Simulation summary

Within r2SCAN+rVV10, VOBr2 (Immm) is found to have a hole mass in the heaviest direction of 5.91 mₑ, a holes' distance to the next band at their edge of 0.62 eV, an electrons' least distance to the next band, among the states near their edge of 0.05 eV and a holes' least distance to the next band, among the states near their edge of 0.37 eV.
Within r2SCAN+rVV10, Cs2TlSbI6 (Fm-3m) is found to have a hole mass in the heaviest direction of 0.09 mₑ, a holes' distance to the next band at their edge of 1.67 eV, an electrons' least distance to the next band, among the states near their edge of 0.00 eV, a holes' least distance to the next band, among the states near their edge of 1.57 eV and a mean mass of the heavier carrier of 0.22 mₑ.
LiZnP (F-43m) was studied in DFT (r2SCAN), where its hole mass in the heaviest direction equals 0.38 mₑ, its holes' distance to the next band at their edge equals 0.00 eV, its electrons' least distance to the next band, among the states near their edge equals 1.12 eV, its holes' least distance to the next band, among the states near their edge equals 0.00 eV and its mean mass of the heavier carrier equals 0.38 mₑ.
Within DFT (r2SCAN), ZnGa2SiN4 (Pmn21) is found to have a hole mass in the heaviest direction of 1.95 mₑ, a holes' distance to the next band at their edge of 0.42 eV, an electrons' least distance to the next band, among the states near their edge of 2.23 eV and a holes' least distance to the next band, among the states near their edge of 0.01 eV.
Sr2ScIn3O8 (Pmn21) was studied in DFT (r2SCAN), where its hole mass in the heaviest direction equals 7.03 mₑ, its holes' distance to the next band at their edge equals 0.11 eV, its electrons' least distance to the next band, among the states near their edge equals 1.03 eV, its holes' least distance to the next band, among the states near their edge equals 0.00 eV, its distance from the electrons' edge to the other spin's equals 0.00 eV and its distance from the holes' edge to the other spin's equals 0.00 eV.
tetragonal zircon BiVO4 (I41/amd) was studied in DFT (r2SCAN), where its hole mass in the heaviest direction equals 1.90 mₑ, its holes' distance to the next band at their edge equals 0.89 eV, its electrons' least distance to the next band, among the states near their edge equals 0.34 eV and its holes' least distance to the next band, among the states near their edge equals 0.68 eV.
Within r2SCAN+rVV10, CaGa2O2Se2 (P-3m1) is found to have a hole mass in the heaviest direction of 3.48 mₑ, a holes' distance to the next band at their edge of 0.00 eV, an electrons' least distance to the next band, among the states near their edge of 0.78 eV, a holes' least distance to the next band, among the states near their edge of 0.00 eV and a mean hole mass within the layers of 0.62 mₑ.
Within r2SCAN+rVV10, RhI3 (C2/m) is found to have a hole mass in the heaviest direction of 4.19 mₑ, a holes' distance to the next band at their edge of 0.09 eV, an electrons' least distance to the next band, among the states near their edge of 0.07 eV, a holes' least distance to the next band, among the states near their edge of 0.00 eV, an electron mass in the lightest direction within the layers of 2.03 mₑ and a ratio of the heaviest to the lightest electron mass within the layers of 1.4.
InSeI (P3m1) was studied in DFT (r2SCAN), where its hole mass in the heaviest direction equals 8.64 mₑ, its holes' distance to the next band at their edge equals 0.00 eV, its electrons' least distance to the next band, among the states near their edge equals 4.02 eV, its holes' least distance to the next band, among the states near their edge equals 0.00 eV and its mean electron mass within the layers in r2SCAN equals 0.18 mₑ.
NaMnP (P4/nmm) was studied in r2SCAN+rVV10, where its hole mass in the heaviest direction equals 19.66 mₑ, its holes' distance to the next band at their edge equals 0.00 eV, its electrons' least distance to the next band, among the states near their edge equals 0.00 eV and its holes' least distance to the next band, among the states near their edge equals 0.00 eV.
Within r2SCAN+rVV10, TlCl (Cmcm) is found to have a hole mass in the heaviest direction of 0.81 mₑ, a holes' distance to the next band at their edge of 0.41 eV, an electrons' least distance to the next band, among the states near their edge of 0.58 eV and a holes' least distance to the next band, among the states near their edge of 0.11 eV. As measured, TlCl (Pm-3m) has a hole mass of 0.58 m_e (along [100], polaron mass, X point, parallel to 100, cyclotron resonance).
Within DFT (r2SCAN), Bi2SiO5 (Cmc21) is found to have a hole mass in the heaviest direction of 5.28 mₑ, a holes' distance to the next band at their edge of 0.57 eV, an electrons' least distance to the next band, among the states near their edge of 0.92 eV and a holes' least distance to the next band, among the states near their edge of 0.44 eV.
Within r2SCAN+rVV10, double perovskite Cs2AgInBr6 (Fm-3m) is found to have a hole mass in the heaviest direction of 0.64 mₑ, a holes' distance to the next band at their edge of 0.00 eV, an electrons' least distance to the next band, among the states near their edge of 4.23 eV and a holes' least distance to the next band, among the states near their edge of 0.00 eV.
Within DFT (r2SCAN), CsSbO2 (C2/c) is found to have a hole mass in the heaviest direction of 19.81 mₑ, a density-of-states mass of the holes of 9.61 mₑ, a holes' distance to the next band at their edge of 1.25 eV and a holes' least distance to the next band, among the states near their edge of 0.95 eV.
Within DFT (r2SCAN), LuCuS2 (Pnma) is found to have a hole mass in the heaviest direction of 1.81 mₑ, a holes' distance to the next band at their edge of 0.07 eV, an electrons' least distance to the next band, among the states near their edge of 0.00 eV and a holes' least distance to the next band, among the states near their edge of 0.00 eV.
K3TlF4 (Fmm2) was studied in DFT (r2SCAN), where its hole mass in the heaviest direction equals 18.72 mₑ, its holes' distance to the next band at their edge equals 2.41 eV, its electrons' least distance to the next band, among the states near their edge equals 0.52 eV, its holes' least distance to the next band, among the states near their edge equals 2.31 eV, its mean mass of the heavier carrier equals 0.95 mₑ and its ratio of the heavier carrier's mean mass to the lighter one's equals 1.11.
Within DFT (r2SCAN), ordered Rb0.5Li1.5O (C2/m) is found to have a hole mass in the heaviest direction of 10.74 mₑ, a holes' distance to the next band at their edge of 0.18 eV, an electrons' least distance to the next band, among the states near their edge of 1.60 eV and a holes' least distance to the next band, among the states near their edge of 0.00 eV.
Within DFT (r2SCAN), AuCl (I41/amd) is found to have a hole mass in the heaviest direction of 1.93 mₑ, a holes' distance to the next band at their edge of 0.66 eV, an electrons' least distance to the next band, among the states near their edge of 0.04 eV, a holes' least distance to the next band, among the states near their edge of 0.57 eV, a greatest mass of either carrier in any direction in r2SCAN of 1.93 mₑ and a greater of the two carriers' density-of-states masses in r2SCAN of 0.91 mₑ.
Within a calculation of effective masses (r2SCAN on HSE06's structure, without spin-orbit coupling), BaSr4CaO6 (Pmmm) (remark: or more) is found to have a hole mass in the heaviest direction of 50 mₑ.
Within DFT (r2SCAN), ThO2 (Fm-3m) is found to have a hole mass in the heaviest direction of 1.30 mₑ, a holes' distance to the next band at their edge of 1.27 eV, an electrons' least distance to the next band, among the states near their edge of 1.13 eV, a holes' least distance to the next band, among the states near their edge of 0.79 eV, a distance from the electrons' edge to the other spin's of 0.00 eV and a distance from the holes' edge to the other spin's of 0.00 eV.
Ca2AsI (R-3m) was studied in r2SCAN+rVV10, where its hole mass in the heaviest direction equals 2.456 mₑ, its holes' distance to the next band at their edge equals 0.00 eV and its limited density-of-states mass of the electrons equals 1.11 mₑ.
Within r2SCAN+rVV10, CsCd4Sb2I3 (P-4m2) (remark: or more) is found to have a hole mass in the heaviest direction of 50 mₑ.
PbWO4 (Cc) was studied in a calculation of effective masses (r2SCAN on HSE06's structure, without spin-orbit coupling), where its hole mass in the heaviest direction equals 2.62 mₑ, its holes' distance to the next band at their edge equals 0.69 eV, its electrons' least distance to the next band, among the states near their edge equals 0.62 eV and its holes' least distance to the next band, among the states near their edge equals 0.58 eV.
RbTlBi2S4 (P2/m) was studied in DFT (r2SCAN), where its hole mass in the heaviest direction equals 0.40 mₑ, its holes' distance to the next band at their edge equals 1.34 eV, its electrons' least distance to the next band, among the states near their edge equals 0.54 eV, its holes' least distance to the next band, among the states near their edge equals 1.05 eV, its distance from the electrons' edge to the other spin's equals 0.00 eV and its distance from the holes' edge to the other spin's equals 0.00 eV.